Computed values

| Formula | System | Method | Remark | Result |
|---|---|---|---|---|
| reaction CoCp(CO)2* → Co(cyclo[CCHCHCHCH])(CO)2* + H* on Si-terminated CoSi2(111) precovered with 2.7 N(CH3)2 per nm² | surface cell area 1.49 nm² | r2SCAN+rVV10//rev-vdW-DF2 | the same calculation in rev-vdW-DF2 missed its lab check on clean surfaces' barriers | activation barrier from the adsorbed reactant 1.24 eV; energy of the transition state relative to the gas-phase reactant -0.22 eV; energy of the transition state less that on the clean surface, both relative to the gas 0.76 eV |
| decomposition of adsorbed Rh(CH₂CHCH)(CO)₂ to adsorbed Rh(CO)₂ and adsorbed CH₂CHCH on the Rh(100) surface | - | rev-vdW-DF2 | this method missed its lab check | activation barrier from the adsorbed reactant 0.20 eV |
| reaction Ru(acac)2(CO)2* → Ru(acac)2(CO)* + CO* on Ru/Si-terminated CsCl-type RuSi(110) | acac: acetylacetonate | rev-vdW-DF2 | this method missed its lab check | activation barrier from the adsorbed reactant 0.41 eV |
| decomposition of surface-bound Al(CH₃)₂ to surface-bound Al(CH₃) and CH₃ on aluminum-terminated Ni₂Al₃(101̄1) | - | optB88-vdW//rev-vdW-DF2 | the same calculation in rev-vdW-DF2 missed its lab check | activation barrier from the adsorbed reactant 0.00 eV |
| reaction AlI* → Al* + I* on Al-terminated Al3Ta(110) precovered with 17.2 Al per nm² | surface cell area 1.4 nm² | optB88-vdW//rev-vdW-DF2 | the same calculation in rev-vdW-DF2 missed its lab check on clean surfaces' barriers; the surface itself rearranges | activation barrier from the adsorbed reactant 0.32 eV; reverse activation barrier from the separately adsorbed products 0.23 eV; energy of the transition state relative to the gas-phase reactant -1.33 eV |
| decomposition of adsorbed CH₂CO to adsorbed CH₂ and adsorbed CO on the Ir(100) surface | - | rev-vdW-DF2 | this method missed its lab check | activation barrier from the adsorbed reactant 0.55 eV; energy of the transition state relative to the gas-phase reactant -1.84 eV |
| SiCl₃N(C(CH₃)(NCH₃))(CH₃)(ads) → SiCl₂N(C(CH₃)(NCH₃))(CH₃)(ads) + Cl(ads) on NiSi(010) with Ni/Si termination (axes b < a < c) | - | r2SCAN+rVV10//rev-vdW-DF2 | the same calculation in rev-vdW-DF2 missed its lab check; a lower, chelated state may have been missed; the saddle is mainly another motion than the bond's breaking | activation barrier from the adsorbed reactant 0.64 eV |
| AlH(CH₃)F(a) → Al(CH₃)F(a) + H(a) on RuAl(110)-Al/Ru | - | rev-vdW-DF2 | this method missed its lab check; the top lies below the separated reactants or products | activation barrier from the adsorbed reactant 0.09 eV; energy of the transition state relative to the gas-phase reactant -2.69 eV |
| CNH(ads) → CN(ads) + H(ads) on Si-terminated IrSi(011), axes b < a < c, at an Si precoverage of 15.3 nm⁻² | surface cell area 1.57 nm² | r2SCAN+rVV10//rev-vdW-DF2 | the same calculation in rev-vdW-DF2 missed its lab check on clean surfaces' barriers; the surface itself rearranges; an adsorbed state may be short-lived; the barrier may be far too high, as the path may not begin at the reactant's lowest pose; the layer is metastable | activation barrier from the adsorbed reactant 1.25 eV |
| AlClI₂* → AlClI* + I* over the clean Al-terminated D023-ZrAl₃(110) surface | - | rev-vdW-DF2 | this method missed its lab check; the saddle is mainly another motion than the bond's breaking | activation barrier from the adsorbed reactant 0.02 eV; energy of the transition state relative to the gas-phase reactant -2.50 eV |
| elementary step CH₃CH(CH₃)OH* → CH₃CH(CH₂)OH* + H* on CO-covered Mo(110) with 10.7 preadsorbed CO per nm² | surface cell area 1.12 nm² | optB88-vdW//rev-vdW-DF2 | the same calculation in rev-vdW-DF2 missed its lab check on clean surfaces' barriers | activation barrier from the adsorbed reactant 1.21 eV; energy of the transition state relative to the gas-phase reactant 0.85 eV |
| reaction Ru(hfac)2(CO)2* → Ru(hfac)(CO)2* + hfac* on Ru(0001) | hfac: hexafluoroacetylacetonate | r2SCAN+rVV10//rev-vdW-DF2 | the same calculation in rev-vdW-DF2 missed its lab check; the saddle is mainly another motion than the bond's breaking | activation barrier from the adsorbed reactant 1.35 eV; energy of the transition state relative to the gas-phase reactant -3.11 eV |
| AlH(CH₃)₂* → Al(CH₃)₂* + H* on Al/Ni-terminated NiAl(110) with 2.4 Cp/nm² preadsorbed | surface cell area 1.64 nm² | r2SCAN+rVV10//rev-vdW-DF2 | the same calculation in rev-vdW-DF2 missed its lab check on clean surfaces' barriers; the layer rearranges into a higher form than its reference, and a lower one may exist; the search may have missed a lower arrangement of the layer | activation barrier from the adsorbed reactant 0.11 eV; reverse activation barrier from the separately adsorbed products 0.31 eV |
| the reaction SiBr2N(CH3)2* → N(CH3)2* + SiBr2* on Mo/Si-terminated tetragonal MoSi2(110) | - | rev-vdW-DF2 | this method missed its lab check | activation barrier from the adsorbed reactant 0.94 eV |
| reaction Hf(cyclo[CCHCHCHCH])Cp(NH)* → HfCp(NH)* + cyclo[CCHCHCHCH]* on Hf/N-terminated HfN(100) | - | optB88-vdW//rev-vdW-DF2 | the same calculation in rev-vdW-DF2 missed its lab check | activation barrier from the adsorbed reactant 1.17 eV |
| the reaction Co(Me-amd)2* → Co(CH3NC(CH3)NCH2)(Me-amd)* + H* on Co/Si-terminated CoSi(100) precovered with 2.6 N(CH3)2 per nm² | 1.56 nm² cell, Me-amd: N,N'-dimethylacetamidinate | r2SCAN+rVV10//rev-vdW-DF2 | the same calculation in rev-vdW-DF2 missed its lab check on clean surfaces' barriers; the energy of spin polarization is rev-vdW-DF2's; the slab's lower magnetic state isn't used; may be bound too weakly, as this method favours another spin | activation barrier from the adsorbed reactant 0.80 eV |